Calculated properties

## Rb2TeO3 [C2/m]
GGA-PBE results
enthalpy of formation: -1.35 eV atom⁻¹

## Sc-Zn compound ScZn2 [I4/mmm, no. 139]
GGA-PBEsol results
enthalpy of formation: -0.26 eV atom⁻¹